Calculations on hexagonal LiZrPb (space group No. 194) with r²SCAN yield a density of 8.34 g/cm³, an energy above competing phases of 27 meV/atom, a cohesive energy of 3.72 eV/atom and a states at Fermi level of 0.38 per eV per atom.

With GGA-PBE, we obtain for Ta₄AlC₃ MAX phase a density of 12.64 g/cm³, an energy above competing phases of 0 meV/atom, a cohesive energy of 8.03 eV/atom and a states at Fermi level of 0.35 per eV per atom. When it is measured, the density is 13.2 g/cm³ (β (413 MAX phase), theoretical density from lattice parameters).